DFT results

With hybrid DFT (HSE06), we obtain for Sc5Al3Ir4Co2Ni2 (space group Pm, #6) (remark: doubtful: it includes the strain energy of another functional's geometry) an enthalpy of mixing ΔH_mix from the R-3m end members Sc4Ir2CoNi and Al4Ir2CoNi of -118.5 meV per atom.